First-principles data

According to PBEsol on HSE06 geometries, B on Si's site next to S on Si's site in diamond cubic Si [Fd-3m] (charge 0, spin 1/2, about C3v symmetry, nucleus: Si with 1 B at 2.02 Å and 3 Si at 2.36 to 2.38 Å, 2.02 Å from the atom with the most spin, mean of 3 alike) (remark: probably depends on the cell's size; the isotropic part lacks core polarization) has an isotropic part of the ²⁹Si hyperfine tensor of 8.20 MHz and a ²⁹Si anisotropic HFCC A_aniso (A∥ = A_iso + 2A_aniso) of 0.12 MHz.
At the r2SCAN on HSE06 geometries level, a native C interstitial complexed with a native C interstitial (C_i–C_i) in 4H-silicon carbide (4H polytype, charge +1, spin 1/2, about Cs symmetry, nucleus: Si with 4 C at 1.86 to 1.89 Å, 2.8 Å from the atom with the most spin) (remark: the isotropic part lacks core polarization) shows an isotropic part of the ²⁹Si hyperfine tensor of -36.9 MHz and a ²⁹Si anisotropic HFCC A_aniso (A∥ = A_iso + 2A_aniso) of -4.36 MHz.